DFT results

According to r²SCAN with HSE06 band edges, the interface between BeCu and 4H-SiC(0001) (remark: this method failed its lab check) has a Φ$_{Bn}$ of 1.33 eV and a Φ$_{Bp}$ of 1.80 eV.